{"formula": "clean rutile TiO2(110) surface", "case": "ligand transfer O* + COF2 → O-COF* + F*, which hands F to a top Ti atom (originally bonded to 5 O), 1.15 nm² supercell", "xc": "HSE06-D3(BJ)//r²SCAN+rVV10", "remark": "not checked against measurements; sensitive to the slab's thickness", "adsorption energy before reaction (negative if bound) [eV]": -1.22, "reaction energy (from the separated reactants to the product) [eV]": -2.37}
{"formula": "(0001)-oriented β-Si3N4 covered by NH2 and NH species at respective areal densities of 6.0 and 6.0 per nm²", "case": "etch step (*N)2(*NH)Si(OCH3) + HF(g) → (*N)2(*NH)SiF + CH3OH(g) (HF replacing OCH3), cell area 1.50 nm²", "xc": "HSE06-D3(BJ)//r²SCAN+rVV10", "remark": "not checked against measurements", "adsorption energy before reaction (negative if bound) [eV]": -0.76}
{"formula": "hydroxylated α-cristobalite SiO2(101) (single silanols, 4.9 OH/nm²)", "case": "reaction O-SiH(OH)2* + H2O → O-Si(OH)3* + H2 (co-reactant's ligand exchange; following O-H* + SiH(NMe2)3 → O-SiH(NMe2)2* + HNMe2 and then O-SiH(NMe2)2* + H2O → O-SiH(NMe2)(OH)* + HNMe2 and then O-SiH(NMe2)(OH)* + H2O → O-SiH(OH)2* + HNMe2; the grafted Si is bonded to one O of the surface), cell area 1.63 nm²", "xc": "RPBE//r²SCAN+rVV10", "remark": "not checked against measurements", "adsorption energy before reaction (negative if bound) [eV]": -0.40, "reaction energy (from the separated reactants to the separated products) [eV]": -0.72, "reaction energy (from the separated reactants to the separated products, at the best site found) [eV]": -0.80, "reaction energy (from the separated reactants to the adsorbed products, before desorption) [eV]": -0.69, "desorption energy of the gaseous product [eV]": -0.03}
{"formula": "Ge(111):H (1 H per top Ge)", "case": "etch step (*Ge)SiH3 + HCl(g) → *GeH + SiH3Cl(g) (HCl breaking the last Si-Ge back bond), cell area 1.25 nm²", "xc": "rev-vdW-DF2//r²SCAN+rVV10", "remark": "not checked against measurements", "adsorption energy before reaction (negative if bound) [eV]": -0.18, "reaction energy (from the separated reactants to the separated products) [eV]": -0.40, "reaction energy (from the separated reactants to the adsorbed products, before desorption) [eV]": -0.60, "desorption energy of the gaseous product [eV]": 0.21}
{"formula": "clean m-HfO2(-111)", "case": "ligand transfer O* + CH3COCl → O-CO(CH3)* + Cl*, which hands Cl to a top Hf atom (originally bonded to 6 O), 1.31 nm² supercell", "xc": "ωB97M-V//r²SCAN+rVV10", "remark": "not checked against measurements", "adsorption energy before reaction (negative if bound) [eV]": -1.21, "reaction energy (from the separated reactants to the product) [eV]": -3.14}
{"formula": "hydroxylated hexagonal La2O3(0001), with 10.0 OH per nm²", "case": "reaction O-ZrCl3* + H2O → O-ZrCl2(OH)* + HCl (co-reactant's ligand exchange; following O-H* + ZrCl4 → O-ZrCl3* + HCl; the grafted Zr is bonded to one O and two OH of the surface), 1.20 nm² cell", "xc": "RPBE//r²SCAN+rVV10", "remark": "not checked against measurements", "adsorption energy before reaction (negative if bound) [eV]": -0.40, "reaction energy (from the separated reactants to the separated products) [eV]": 0.55, "reaction energy (from the separated reactants to the adsorbed products, before desorption) [eV]": 0.47, "desorption energy of the gaseous product [eV]": 0.08}
{"formula": "Si(100)-2×1 with the dangling bond of every dimer atom saturated by one F", "case": "etch step (*Si)2(*SiF)SiF + H2O(g) → (*Si)2SiF(OH) + *SiHF (H2O breaking the Si-Si dimer bond), cell area 1.18 nm²", "xc": "HSE06-D3(BJ)//r²SCAN+rVV10", "remark": "not checked against measurements", "adsorption energy before reaction (negative if bound) [eV]": -0.52}
{"formula": "clean (10-10) surface of InN", "case": "reaction H2O(g) → OH* + H* (dissociative adsorption; OH goes to the In atom and H to the N atom) at two top atoms that face each other across a trough (bare In and bare N), 1.61 nm² supercell", "xc": "HSE06-D3(BJ)//r²SCAN+rVV10", "remark": "not checked against measurements", "adsorption energy before reaction (negative if bound) [eV]": -0.82, "reaction energy (from the separated reactants to the product) [eV]": -2.04}
{"formula": "hydroxylated α-Al2O3(0001), with 15.3 bridging OH per nm²", "case": "reaction O-Ta(NMe2)4* + H2O → O-Ta(NMe2)3(OH)* + HNMe2 (co-reactant's ligand exchange; following O-H* + Ta(NMe2)5 → O-Ta(NMe2)4* + HNMe2; the grafted Ta is bonded to one O of the surface), 1.37 nm² cell", "xc": "HSE06-D3(BJ)//r²SCAN+rVV10", "remark": "not checked against measurements", "adsorption energy before reaction (negative if bound) [eV]": -0.62, "reaction energy (from the separated reactants to the separated products) [eV]": -0.82, "reaction energy (from the separated reactants to the adsorbed products, before desorption) [eV]": -1.16, "desorption energy of the gaseous product [eV]": 0.35}
{"formula": "clean GaAs(001)-c(4×4)α", "case": "reaction H2O(g) → OH* + H* (dissociative adsorption; OH goes to the Ga atom and H to the As atom) at the two atoms of one dimer (bare Ga and bare As), the dimer is the middle one of its block, 1.28 nm² cell", "xc": "r²SCAN+rVV10", "remark": "not checked against measurements", "adsorption energy before reaction (negative if bound) [eV]": -0.73, "reaction energy (from the separated reactants to the product) [eV]": -0.33}
{"formula": "hydroxylated Y2O3 (bixbyite) (111), 3.1 bridging OH/nm^2", "case": "reaction O-H* + TiCl4 → O-TiCl3* + HCl (first ligand exchange), 1.94 nm² supercell", "xc": "HSE06-D3(BJ)//r²SCAN+rVV10", "remark": "not checked against measurements", "adsorption energy before reaction (negative if bound) [eV]": -3.56, "reaction energy (from the separated reactants to the separated products, at the best site found) [eV]": -2.42, "reaction energy (from the separated reactants to the adsorbed products, before desorption) [eV]": -2.76}
{"formula": "hydroxylated β-Ga2O3(010) surface (5.8 terminal OH nm⁻², 5.8 bridging OH nm⁻²)", "case": "reaction O-H* + Ga(iPr)3 → O-Ga(iPr)2* + C3H8 (first ligand exchange), 1.37 nm² supercell", "xc": "rev-vdW-DF2//r²SCAN+rVV10", "remark": "not checked against measurements", "adsorption energy before reaction (negative if bound) [eV]": -1.15, "reaction energy (from the separated reactants to the separated products) [eV]": -1.88, "reaction energy (from the separated reactants to the separated products, at the best site found) [eV]": -2.10, "reaction energy (from the separated reactants to the adsorbed products, before desorption) [eV]": -2.11, "desorption energy of the gaseous product [eV]": 0.23}
{"formula": "H-covered Si(111)", "case": "reaction Cl(g) + H* → HCl(g) (abstraction by a radical) at a surface Si atom, 1.15 nm² cell", "xc": "HSE06-D3(BJ)//r²SCAN+rVV10 with a ωB97M-V cluster correction", "remark": "not checked against measurements; other bonds change too; the surface has already gained unpaired spins", "adsorption energy before reaction (negative if bound) [eV]": -1.51}
{"formula": "fluorine-passivated Si0.5Ge0.5(100)-2×1 surface with a single F bonded to every dimer atom", "case": "etch step F2(g) → F (on a further Ge and a further Ge) + F (on the site's neighbour Ge), with the surface's Ge-Ge parted (the first reaction of F2 near the Si-Ge back bond of (*Ge)(*GeF)(*Si)SiF), near the site: one Ge that starts bonded to Si at 2.39, Ge at 2.44, Ge at 2.44 and Ge at 2.45 Å, 1.22 nm² cell", "xc": "HSE06-D3(BJ)//r²SCAN+rVV10", "remark": "not checked against measurements; one random arrangement of the alloy", "adsorption energy before reaction (negative if bound) [eV]": -0.06, "reaction energy (from the separated reactants to the product) [eV]": -4.37}
{"formula": "hydroxylated wurtzite ZnO(0001) (5.6 bridging OH nm⁻²)", "case": "reaction O-H* + Ga(NMe2)3 → O-Ga(NMe2)2* + HNMe2 (first ligand exchange), 1.08 nm² supercell", "xc": "rev-vdW-DF2//r²SCAN+rVV10", "remark": "not checked against measurements; a more strongly bound state lies off this path; the polar slab has an unscreened field", "adsorption energy before reaction (negative if bound) [eV]": -2.25}
{"formula": "clean (110) surface of InAs", "case": "reaction PH2C(CH3)3(g) → PHC(CH3)3* + H* (dissociative adsorption; PHC(CH3)3 goes to the In atom and H to the As atom) at two bonded surface atoms (bare In and bare As), 1.57 nm² supercell", "xc": "r²SCAN+rVV10", "remark": "not checked against measurements", "adsorption energy before reaction (negative if bound) [eV]": -1.10, "reaction energy (from the separated reactants to the product) [eV]": -0.54}
{"formula": "clean GaAs(110)", "case": "reaction AsH3(g) → AsH2* + H* (dissociative adsorption; AsH2 goes to the Ga atom and H to the Bi atom) at two bonded surface atoms (bare Ga and bare Bi), 1.35 nm² cell", "xc": "ωB97M-V//r²SCAN+rVV10", "remark": "not checked against measurements", "adsorption energy before reaction (negative if bound) [eV]": -0.66, "reaction energy (from the separated reactants to the product) [eV]": -0.05}
{"formula": "(110) face of GaSb with no preadsorbed species", "case": "etch step *Ga + *SbH2 + HCl(g) → *Ga-Cl + SbH3(g) (HCl turning SbH2 into SbH3; once the site has reacted with 2 HCl), cell area 1.58 nm²", "xc": "r²SCAN+rVV10", "remark": "not checked against measurements", "adsorption energy before reaction (negative if bound) [eV]": -0.43, "reaction energy (from the separated reactants to the separated products) [eV]": 0.88, "reaction energy (from the separated reactants to the separated products, at the best site found) [eV]": -0.18, "reaction energy (from the separated reactants to the adsorbed products, before desorption) [eV]": 0.08}
{"formula": "2×1-reconstructed Ge(001), otherwise H-terminated", "case": "reaction SiH2Cl2(g) → SiH2Cl* + Cl* (dissociative adsorption; SiH2Cl goes to the Ge atom and Cl to the Sn atom) at neighbouring atoms of two dimers in one row (bare Ge and bare Sn), 2.56 nm² supercell", "xc": "RPBE//r²SCAN+rVV10", "remark": "not checked against measurements", "adsorption energy before reaction (negative if bound) [eV]": 0.38, "reaction energy (from the separated reactants to the product) [eV]": -0.65}
{"formula": "diamond(111), with one H on each top C atom", "case": "etch step (*C)3CH + H2O(g) → (*C)2CH(OH) + *CH (H2O breaking the C-C back bond), 0.88 nm² cell", "xc": "HSE06-D3(BJ)//r²SCAN+rVV10", "remark": "not checked against measurements", "adsorption energy before reaction (negative if bound) [eV]": -0.11, "reaction energy (from the separated reactants to the product) [eV]": 5.37, "reaction energy (from the separated reactants to the product, at the best site found) [eV]": 5.32}
{"formula": "bare monoclinic ZrO2(-111)", "case": "etch step SF4(g) → F (on 1 Zr) + SF3 (on 1 O and 2 Zr) (SF4 breaking its S-F bond), 1.33 nm² cell", "xc": "RPBE//r²SCAN+rVV10", "remark": "not checked against measurements", "adsorption energy before reaction (negative if bound) [eV]": 0.12, "reaction energy (from the separated reactants to the product) [eV]": -1.57}
{"formula": "ZnF2 (110) with one ZnF2 unit added", "case": "ligand transfer F* + HCl → Cl* + HF, which hands Cl to the added Zn atom (originally bonded to 5 F), 1.65 nm² supercell", "xc": "HSE06-D3(BJ)//r²SCAN+rVV10", "remark": "not checked against measurements", "adsorption energy before reaction (negative if bound) [eV]": -0.61, "reaction energy (from the separated reactants to the adsorbed products, before desorption) [eV]": -0.98, "reaction energy (from the separated reactants to the separated products, in the surface's lowest form found) [eV]": -0.53}
{"formula": "CoCl2 (10-14) with one CoCl2 unit added", "case": "ligand transfer Cl* + H(Me2amd) → Me2amd* + HCl (Me2amd = N,N'-dimethylacetamidinate), which hands Me2amd to the added Co atom (originally bonded to 4 Cl), 1.49 nm² supercell", "xc": "RPBE//r²SCAN+rVV10", "remark": "not checked against measurements", "adsorption energy before reaction (negative if bound) [eV]": -0.90, "reaction energy (from the separated reactants to the separated products) [eV]": 0.27, "reaction energy (from the separated reactants to the adsorbed products, before desorption) [eV]": 0.34, "desorption energy of the gaseous product [eV]": -0.06}